DFT results

According to PBEsol, Ba1 Ca1 N1 Sb1 Zn1 (#11) has a ΔH_mix relative to Ca₂ZnNSb (P21/m) and Ba₂ZnNSb (P21/m) of -14.78 meV/atom.